## β-Si3N4(0001) with 6.0 NH2 and 6.0 NH per nm², O atom (in a molecule with no bond to the surface; bonded to H and C; donating an H bond to N) of intact adsorbed acetic acid, coverage 0.67 per nm²
r²SCAN on r²SCAN+rVV10 geometries results
ground-state partial charge on O from Bader analysis: -1.26 e
q_Bader(O) with the core hole (hole charge included): -0.73 e
gain in QTAIM electron population of the adsorbate due to the core hole (exaggerates the charge transfer): 0.15

## the sublimation 1/4 Cu4(C6H15SSi)4(s) → CuC6H15SSi(g) (C6H15SSi has SMILES CC(C)(C)[Si](C)(C)[S-]), molecular crystal, space group P-1, 2 formula units per primitive cell
r²SCAN-D4//rev-vdW-DF2 results
remark: the same calculation in rev-vdW-DF2 missed its lab check on differences between like compounds
static energy of sublimation ΔE_sub, phonons and molecular vibrations excluded: 268.6 kJ mol⁻¹
ΔH_sub(298 K) estimated as ΔE_static − 2RT: 263.6 kJ mol⁻¹

## alpha-Al2O3 [R-3c], Hf on Al's site, in its lowest form at each charge
DD-r²SCAN results
remark: not checked against measurements
donor level (1+/0) above Ev: 7.86 eV
pressure coefficient of the (+1/0) charge transition level with respect to the valence band edge: 7 meV/GPa
pressure dependence of the (+1/0) level depth below EC, d(EC − ET)/dP: 44 meV/GPa

## one Cu atom on free-standing monolayer 1H-WSe2 with one W vacancy, at the transition state for passing through
r²SCAN+rVV10 results
z coordinate relative to the sheet's mid-plane: 0.05 Å
net Bader charge of Cu: 0.55 e
Cu magnetic moment (Hirshfeld): 0.37 Bohr magnetons
net magnetic moment (spin): 3 Bohr magnetons
minimum Cu–Se distance: 2.42 Å
minimum Cu–W distance: 3.12 Å

## rutile TiO2 [P42/mnm], F on O's site, charge 0, spin 1/2, about Cs symmetry, nucleus: O with 3 Ti at 1.90 to 2.04 Å, 2.04 Å from the atom with the most spin
hybrid DFT (HSE06) results
isotropic hyperfine interaction with the oxygen-17 nucleus: 3.66 MHz
anisotropic part b of the ¹⁷O hyperfine interaction (A∥ = a_iso + 2b): -1.57 MHz
integrated spin magnetization in the atom's Voronoi volume: 0.014 electrons
s-orbital spin population in the atom's PAW sphere: -0.001 electrons
spin-up minus spin-down p occupation in the atom's PAW sphere: -0.002 electrons

## rutile TiO2 with 1 Hf for Ti in 16 formula units, stress-free, space group Fmm2, the ideal rutile cell's axes a ≤ b, single domain at 0 K and fixed strain
DFT (PBEsol) results
remark: the same calculation in r2SCAN+rVV10 missed its lab check; a very soft mode makes the permittivity uncertain along one axis; functionals disagree over twofold along one direction; functionals disagree on whether it's polar; the cell is polar, so this may be a frozen ferroelectric's response; undoped rutile TiO2 comes out much too soft
⟨εs⟩: 680
static dielectric tensor component εaa: 750
static permittivity εb: 750
total (ionic + electronic) dielectric constant in the c direction: 530

## alpha-quartz SiO2 [P3_221], Cu-on-Si substitution (Cu_Si), charge -2, spin 1/2, about C2 symmetry, nucleus: Si with 4 O at 1.56 to 1.65 Å, 3.12 Å from the atom with the most spin, mean of 2 alike
hybrid DFT (HSE06) results
remark: the isotropic part lacks core polarization
Si-29 contact hyperfine constant: -3.96 MHz
A_dip(²⁹Si) (A∥ = A_iso + 2A_dip): -0.69 MHz

## Cu (111), bare, full inhibitor layer of 2,2,6,6-tetramethyl-3,5-heptanedione (enol) (bound by Hthd → C11H19O2* + ½ H2), 1.48 nm² cell, 1.3 molecules per nm²
r²SCAN+rVV10 results
maximum pinhole diameter after loss of the most weakly bound molecule: 7.9 Å
vdW surface coverage fraction: 0.73
diameter of the largest opening between the molecules: 2.8 Å
average adsorbate height above the surface (to the top atom of each molecule): 5.8 Å

## monoclinic HfO2 [P2_1/c], S-on-O substitution next to H in an interstitial position (S_O–H_i), charge -1, at a 3-fold site of O, C1 symmetry
PBEsol at r²SCAN's lattice results
smallest bond length r(H–Hf) at the defect centre: 1.924 Å

## CaSi2 [R-3m], Ca on Si's site paired with one Si vacancy
DFT (PBEsol) results
remark: the same calculation in r2SCAN missed its lab check on diffusion in compounds; a lower path may exist; may not be converged with the cell's size
migration barrier along c: 4.18 eV
defect formation energy plus migration barrier along the c axis, stoichiometric crystal at 300 °C: 7.23 eV

## Mo self-diffusion along the Σ13 (431)[-111] symmetric tilt grain boundary in bcc Mo
RPBE results
remark: the same calculation in r2SCAN missed its lab check
[-111] diffusion activation energy, migration plus any defect formation: 2.46 eV
[2-57] diffusion activation energy, migration plus any defect formation: 2.46 eV
activation energy difference relative to bulk diffusion, along the easiest direction: -1.49 eV

## amorphous Ga2O3, O atom (neighbours Ga at 1.88 Å (which has 3 O), Ga at 1.92 Å (5 O), Ga at 1.93 Å (5 O); 2.9 Å from the defect) at an O vacancy (charge +1; the missing O was bonded to 3 Ga; nearest metals Ga at 1.8 Å, Ga at 1.9 Å, Ga at 2.2 Å, Ga at 3.4 Å and Ga at 3.5 Å)
DFT (r2SCAN) results
remark: not checked against measurements; a learned potential made the glass; this form is never the stable one in HSE06
¹⁷O a_iso: -59.8 MHz
¹⁷O hyperfine coupling Axx (smallest-magnitude principal value): -45.6 MHz
intermediate-magnitude principal value of the ¹⁷O hyperfine tensor: -45.9 MHz
principal ¹⁷O HFCC (largest in magnitude): -87.9 MHz

## Cl/RuAl(110) with 12.0 Cl atoms nm⁻² adsorbed on the originally clean surface, reaction Cl(g) → Cl(surface), 1.00 nm² cell
rev-vdW-DF2//r²SCAN+rVV10 results
remark: r2SCAN+rVV10 missed its lab check; a rebuilt layer, which a real surface needn't reach; r2SCAN+rVV10's magnetism here may be an artefact
cumulative average reaction energy up to this coverage, starting from zero: -3.31 eV

## gas-phase bond fission of ReI5 yielding ReI4 + I
PBE0-D3(BJ)//ωB97X-D3(BJ) results
remark: not checked against measurements
bond dissociation energy D_0: 1.55 eV

## gaseous Cu(OtBu)⁺, doublet, cation of: (tert-butoxo)copper
ωB97X-D3(BJ) results
net Hirshfeld charge on the Cu atom: 0.69 e
Hirshfeld charge on the tert-butoxide ligand: 0.31 e
Hirshfeld spin population on the Cu atom: 0.07
tert-butoxo ligand spin population (Hirshfeld analysis): 0.92

## tantalum- and nitrogen-doped tetragonal Hf0.5Zr0.5O2 (space group P42/nmc) with Ta on 6.25% of the cation sites and N on 3.12% of the anion sites, stress-free, one quasi-random Hf15Zr15Ta2O62N2 cell
HSE06 on r²SCAN+rVV10 geometries results
remark: the same calculation in r2SCAN+rVV10 missed its lab check
relative energy with respect to the ferroelectric Pca2_1 phase: 50.5 meV per formula unit

## alpha-GeTe, Zr-on-Ge substitution (Zr_Ge)
hybrid DFT (HSE06) results
remark: not converged with the cell's size; spin-orbit coupling matters here, and is left out; a less sure level; less sure for a partly filled d or f shell; a charge may not be stable; this method missed its lab check
double donor level (2+/1+) above Ev: 0.44 eV
double donor level (2+/1+) below Ec: 0.29 eV
donor level (1+/0) above Ev: 0.48 eV
donor ionization energy (1+/0): 0.25 eV

## anatase TiO2 supercell of 16 formula units with 1 Ti replaced by Ca and 1 O vacancy, lowest arrangement found, stress-free, space group P1, the ideal anatase cell's axes a ≤ b, single domain at 0 K and fixed strain
DFT (PBEsol) results
remark: the same calculation in r2SCAN+rVV10 missed its lab check; functionals give different space groups; the cell is polar, so this may be a frozen ferroelectric's response
dielectric constant along a between fields of ±1 MV/cm: 60.3
a-axis polarisation induced by a field of 1 MV/cm in the less polarisable sense: 5.17 μC/cm2
energy-storage density W at E = 1 MV/cm (E ∥ a, stiffer sense): 2.52 J/cm³
ΔPa at E = 1 MV/cm (softer polarity): 5.34 μC/cm2
energy storage density at 1 MV/cm along the a axis, in the softer sense: 2.60 J/cm³

## ferroelectric Pca2_1 ZrO2(111) film sandwiched between Mo-terminated MoN(0001) electrodes under short-circuit conditions, 6 cation planes thick, NiAs-type MoN strained to fit the film, abrupt single-domain model, polarization counted from cubic fluorite
LDA on r²SCAN+rVV10 geometries results
remark: the same calculation in r2SCAN+rVV10 missed its lab check; includes any change in the interface's bonding
ΔφBn on switching P from pointing toward the electrode to pointing away from it: 0.18 eV

## Ru_Ti substitutional defect in amorphous Ti35Al15N50, mean over sites
DFT (r2SCAN) results
remark: a learned potential made the glass
net Bader charge of Ru: 0.64 e
Bader atomic volume of Ru: 15.2 Å3
Ru magnetic moment: 0.0 Bohr magnetons
distance between Ru and the closest atom: 2.03 Å

## free-standing (001) slab of polar orthorhombic (Pca21) ZrO2 with 12 cation layers, polar axis c, 1×2 cell, with 1 × (O²⁻ added on the positive face and O²⁻ taken off on the negative face) per 53 Å² cell
r²SCAN on r²SCAN+rVV10 geometries results
remark: not checked against measurements; rough, as the bare film leaves this phase
(E − E_bare)/N for N charge pairs placed on the film's surfaces: 0.971 eV

## zincblende Ge0.5Si0.5 [F-43m], Al-on-Ge substitution (Al_Ge), ordered model, charge -1, no free-carrier scattering, 1e20 defects/cm³
PBEsol (partly with r²SCAN force constants) + T-matrix and Boltzmann transport results
remark: the same calculation in r2SCAN missed its lab check on dopants that give free carriers; the real, disordered material conducts heat much less well
relative lowering of the 300 K lattice thermal conductivity: 30 %
increase in thermal resistivity at room temperature: 4.0 m K/kW

## polar orthorhombic (Pca21) HfO2 with Ba on 3.12% of the cation sites and compensating vacancies on 1.56% of the O sites, (001) film at +1% biaxial strain, one quasi-random Hf31BaO63 cell
DFT (r2SCAN) results
remark: not checked against measurements
mean static relative permittivity at constant strain: 23.4
static relative permittivity εr along the film normal at constant strain: 24.2
orientationally averaged ε∞: 4.67
εaa(0) at fixed strain, a being the long axis: 20.6
low-frequency dielectric constant along [010], clamped cell: 25.3
εc at fixed strain (static, polar axis): 24.2

## r-TiO2 (rutile phase), (110) film clamped to the lattice of RhO2, space group Cmm2, the ideal rutile cell's axes a ≤ b
r²SCAN+rVV10 results
remark: this method missed its lab check; the cell is polar, so this may be a frozen ferroelectric's response; r2SCAN+rVV10 missed a lab check of how strain shifts anatase's soft mode; undoped rutile TiO2 comes out much too soft
soft-mode frequency along the a axis: 119 cm^-1
soft-mode frequency ωs in the b direction: 119 cm^-1
soft-mode wavenumber along c: 137 cm^-1
soft-mode dielectric strength normalised to the sum over all polar phonons (E ∥ a): 0.67
soft-mode fraction of the ionic dielectric constant along b: 0.67
relative weight of the soft mode in the phonon part of the permittivity (E ∥ c): 0.28

## one calcium atom on an unsupported GaSe monolayer with one selenium vacancy on the upper side, where it lands from above, in a periodic sheet of 63 atoms
HSE06+rVV10 on r²SCAN+rVV10 geometries results
highest occupied eigenvalue aligned to the electrostatic vacuum potential on the atom's side: -4.80 eV
E_LUMO − E_vac (atom side): -3.06 eV

## InGaZnO4 (amorphous), O atom (neighbours Ga at 1.90 Å (which has 4 O), Ga at 2.06 Å (5 O), In at 2.32 Å (5 O), In at 2.32 Å (5 O); 2.76 Å from the defect) at an O vacancy holding one H (charge +1; as H on metal; the missing O was bonded to 3 In and 1 Zn; nearest metals Zn at 1.8 Å, In at 2.1 Å, In at 2.4 Å, In at 2.5 Å and Ga at 3.6 Å)
DFT (r2SCAN) results
remark: not checked against measurements; a learned potential made the glass; without the cell's charged background, about 0.2 eV higher per unit of positive charge; with the core hole its sign may differ
initial-state O 1s core-level binding energy shift relative to the O average in the defect-free film: 0.57 eV
initial-state O 1s core-level binding energy shift relative to the same atom in the defect-free structure: 0.43 eV

## 4H-SiC [P6_3mc], Ta-on-Si substitution (Ta_Si), 4H polytype, quasi-cubic (k) Si site, charge +1, no free-carrier scattering, averaged over directions
r²SCAN + T-matrix and Boltzmann transport results
remark: this method missed its lab check on dopants that give free carriers; the defect's scattering is probably a little low; rough, as it's largely extrapolated to long waves
lattice thermal conductivity at room temperature for a defect concentration of 1 × 10²¹ cm⁻³: 39.2 W m-1 K-1

## GaN(0001), with OH on three in four of the top Ga atoms and H2O on the rest, C atom (in C3H9Si; bonded to 3 H and Si; one of 3 alike) of the adsorbed product of the step O-H* + SiMe3(NMe2) → O-SiMe3* + HNMe2, coverage 0.95 per nm²
r²SCAN+rVV10 results
remark: the slab has an unscreened polarization field; the surface is metastable, as it has a lower form; the product may have lower forms
shortest C–H bond: 1.09 Å
largest bond length d(C–H): 1.10 Å
bond distance R(C–Si): 1.88 Å
height above the topmost non-hydrogen atom of the adsorbate-free surface: 2.5 Å

## GeAsSe [Pnna], H in an interstitial position (H_i), in the growth that favours it most, with chemical potentials relative to the elements of -0.71 eV for H
r²SCAN+rVV10 with HSE06 band edges results
remark: a lower state may be missing; not checked against measurements
energy of formation for net charge +1 with the electron chemical potential at the VBM: 0.23 eV
energy of formation for net charge 0 with the electron chemical potential at the VBM: 1.95 eV
energy of formation for net charge -1 with the electron chemical potential at the VBM: 3.45 eV
defect formation energy E^f for a mid-gap Fermi level: 1.36 eV

## YGaI [P-3m1], r2SCAN structure
LAK + Boltzmann transport with a constant mean free path results
remark: the same calculation in r2SCAN missed its lab check; without dispersion, so weakly bound layers or chains may lie too far apart; so anisotropic that a polycrystal's value can lie far from the mean
295 K Hall concentration (unsigned, from the mean Hall coefficient): 0.491 ×10²² cm⁻³
Hall mobility per nanometre of carrier mean free path (T = 295 K): 1.19 cm² V⁻¹ s⁻¹

## 4H-SiC (P63mc) with Al on 2.08% of the C sites (1.0×10²¹ cm⁻³), periodic array of neutral dopants, site beside 4 Si (hexagonal), at the undoped r2SCAN lattice, site symmetry 3m, no spin-orbit coupling
TASK on r²SCAN geometries results
remark: not checked against measurements; another form is close in energy, and other methods may prefer it
doping-induced shift ΔE of the lowest sublevel of the split CB edge for minority-spin electrons: -0.134 eV
spectral weight (SW) of the lowest-energy minority-spin level arising from CBM splitting: 29 %
shift of the second-lowest minority-spin CBM-derived level upon doping: 0.045 eV
minority-spin spectral weight carried by the second-lowest level arising from the splitting of the conduction band minimum (CBM): 65 %

## gaseous Os(CO)4
ωB97M-V//PBE0-D3(BJ) results
ground-state spin multiplicity: 1